Simulation summary

Rb2MnFeC6N6 (Fm-3m) (+1% uniaxial strain along [111], other dimensions held) was studied in r2SCAN-L, where its net spin moment equals 0.06 μB per atom.
GaMg2NiO6 (#146) ((0001) plane strained biaxially by +1%) was studied in vdW-DF2, where its net spin moment equals 0.10 μB per atom.
AcMnO6Te (#149) was studied in LAK, where its net spin moment equals 0.44 μB per atom.
Fe7Pb (#139) was studied in DFT-LDA, where its net spin moment equals 1.87 μB per atom.
CMn2 (#58) was studied in r2SCAN-L, where its net spin moment equals 1.62 μB per atom.
Ni7Ta (#225) (under uniaxial strain of +1.5% in the [110] direction) was studied in r2SCAN-L (remark: doubtful), where its net spin moment equals 0.24 μB per atom.
Fe6SnSi (R-3m) was studied in LAK, where its net spin moment equals 2.01 μB per atom.
Cr2HfN5Ti2 (#160) ((0001) plane strained biaxially by +1.6%) was studied in r2SCAN+rVV10, where its net spin moment equals 0.53 μB per atom.
Within r2SCAN meta-GGA, C2Mn2Y (#139) (ferromagnetic configuration) (remark: doubtful: it relaxed to a cell whose proportions differ from the given one's by over 8%) is found to have a net spin moment of 0.59 μB per atom.
Within WC, CsK2MnO4 (#121) is found to have a net spin moment of 0.25 μB per atom.
Within DFT (PBEsol), AlFe2Ti (#123) is found to have a net spin moment of 0.13 μB per atom. Experimentally, AlFe2Ti (phase not stated) has a saturation moment per atom of 0.0275 μB (4.2 K).
Within DFT (PBEsol), full-Heusler Co2FeGa (at a pressure of 1.5 GPa) is found to have a net spin moment of 1.25 μB per atom. As measured, Co2FeGa (Fm-3m) at ambient pressure has a saturation moment per atom of 1.29 μB.
CrHgO2 (#166) (moments alternating up-down-up-down) was studied in LDA (VWN), where its net spin moment equals 0.00 μB per atom.
Ba2RuHgO6 (Fm-3m) was studied in DFT (PBEsol), where its net spin moment equals 0.20 μB per atom.
Within DFT-LDA, CuFe2Nb3 (#123) is found to have a net spin moment of 0.27 μB per atom.
Within PBEsol+SOC, MgMnO6PbZn (#146) is found to have a net spin moment of 0.30 μB per atom.
Pt2Se5Te3V2 (#156) (ferromagnetic configuration) was studied in r2SCAN+D3(BJ), where its net spin moment equals 0.24 μB per atom.
stannite CuInMn2Se4 was studied in LC-ωPBE, where its net spin moment equals 0.00 μB per atom.
Ag3Al4Co6Rh3 (#8) was studied in DFT (PBEsol), where its net spin moment equals 0.59 μB per atom.
Within r2SCAN+rVV10, MoS6TiV (#156) (same cell size and shape as WTiMoS6) is found to have a net spin moment of 0.11 μB per atom.
Ca4CuO5 (#87) was studied in DFT (PBEsol), where its net spin moment equals 0.10 μB per atom.
Within HSE06 hybrid DFT, CoS6Ti3 (#146) (R3 ordering, 50% unlike pairs) is found to have a net spin moment of 0.20 μB per atom. Measurements on CoS6Ti3 (phase not stated) find a saturation moment per atom of 0.05 μB (saturation moment, per intercalated metal atom).
MnCo4Ni4 (I4/mmm) was studied in DFT-LDA, where its net spin moment equals 1.19 μB per atom.
Within r2SCAN meta-GGA, Co2La2NiPt (#51) (Pmma ordering, 0% unlike pairs) is found to have a net spin moment of 0.49 μB per atom.
Bi2CuU (#129) was studied in PBEsol+SOC (remark: not the ground state), where its net spin moment equals 0.49 μB per atom.
Mn2CrSnS6 (R3) was studied in r2SCAN+rVV10, where its net spin moment equals 1.20 μB per atom.
FeNi3 (#139) (same cell size and shape as FePd3) was studied in PBEsol+SOC, where its net spin moment equals 1.24 μB per atom. Experiment gives unstrained Fe0.25Ni0.75 (Pm-3m) a saturation moment per atom of 1.22 μB (single crystal, 300 K, atomically ordered, volume magnetization).
Ag6Au2Fe (#12) was studied in optPBE-vdW, where its net spin moment equals 0.33 μB per atom.
Within DFT (PBEsol), Fe2Ni5Pd4Pt (#6) is found to have a net spin moment of 0.90 μB per atom.
γ-F6Na2U was studied in LDA+U, where its net spin moment equals 0.22 μB per atom.
Within DFT (PBEsol), C2Cr2TiV (#194) (remark: doubtful) is found to have a net spin moment of 0.05 μB per atom.
Within DFT (PBEsol), CoFe5Ni (#160) ((10-10) biaxial strain, ε∥ = +4.5%, ε⊥ = 0) (remark: doubtful: the cells may be in different spin or electronic states, so their differences needn't come from the stated change) is found to have a net spin moment of 1.21 μB per atom.